Q: What does DFT-LDA give for a sheet of BN [P-6m2] (1 layer)?
A: The hole mass (harmonic mean over directions) is 0.616 m_e.

Task: estimate the r2SCAN meta-GGA result for orthorhombic MgCdZnHgTe$_{4}$ [Aem2, No. 39].
Answer: hole mass (harmonic mean over directions) 0.225 m_e and energy of mixing from MgCdHg2Te4 and MgCdZn2Te4 in the Pmm2 structure -2.677 meV/atom

Task: estimate the DFT (PBEsol) result for Sn3Si5 [P-43m].
Answer: hole mass (harmonic mean over directions) 0.159 m_e, shear modulus (Hill average) 41.97 GPa, Young's modulus (Hill average) 104.5 GPa, highest zone-centre vibration of the computed cell 424.0 cm⁻¹, energy of mixing from Si and Sn in the Fd-3m structure 134.7 meV/atom and Poisson's ratio (Hill average) 0.244

Q: What does PBE+D3(BJ) give for orthorhombic BiSbS$_{2}$I$_{2}$ [Pmn2$_{1}$, No. 31] (remark: doubtful)?
A: The hole mass (harmonic mean over directions) is 0.557 m_e.

Task: estimate the DFT (PBE) result for monoclinic MgTiO$_{3}$ [C2/m, No. 12].
Answer: hole mass (harmonic mean over directions) 2.642 m_e, shear modulus (Hill average) 35.59 GPa, Young's modulus (Hill average) 96.70 GPa, Poisson's ratio (Hill average) 0.358 and longitudinal speed of sound in a polycrystal 6.786 km/s
Experiment gives MgTiO3 (ilmenite structure, R-3) a longitudinal speed of sound of 8.38 km/s (polycrystal).

Q: What does DFT (PBEsol) give for trigonal Cu$_{2}$InAlO$_{4}$ [P$\bar{3}$m1, No. 164] (remark: doubtful)?
A: The hole mass (harmonic mean over directions) is 3.206 m_e.

Q: What does DFT (PBE) give for monoclinic Cd$_{2}$BiSbGa$_{2}$S$_{8}$ [C2, No. 5]?
A: The hole mass (harmonic mean over directions) is 0.969 m_e.

Q: What does DFT (PBEsol) give for ScTaO4 [P21] (remark: doubtful)?
A: The hole mass (harmonic mean over directions) is 3.323 m_e.

Q: What does DFT (PBEsol) give for tetragonal HfZrGeSiO$_{8}$ [I$\bar{4}$, No. 82] (remark: doubtful)?
A: The hole mass (harmonic mean over directions) is 1.481 m_e.

Q: What does GLLB-SC give for a 2D form of trigonal ZrSSe [P3m1, No. 156] (number of layers: 2)?
A: The hole mass (harmonic mean over directions) is 0.265 m_e.

Q: What does DFT-LDA give for a 2D form of rhombohedral CrSiTe$_{3}$ [R$\bar{3}$, No. 148] (1-layer)?
A: The hole mass (harmonic mean over directions) is 0.279 m_e and the largest spin moment on one atom is 3.485 μB.

Q: What does TPSS give for Hg2Mg5ZnS4Te4 [P1] (remark: doubtful)?
A: The hole mass (harmonic mean over directions) is 0.330 m_e.

Task: estimate the r2SCAN meta-GGA result for monoclinic V$_{2}$WO$_{8}$ [P2, No. 3].
Answer: hole mass (harmonic mean over directions) 1.863 m_e

Task: estimate the PBE+D3(BJ) result for orthorhombic GeAsSe [Pnna, No. 52] (remark: doubtful).
Answer: hole mass (harmonic mean over directions) 0.673 m_e

Q: What does DFT-LDA give for monoclinic NaLiTaNbO$_{6}$ [C2, No. 5]?
A: The hole mass (harmonic mean over directions) is 1.937 m_e.

Q: What does DFT (PBEsol) give for MoTiNa2O6 [R3] (remark: doubtful)?
A: The hole mass (harmonic mean over directions) is 2.274 m_e.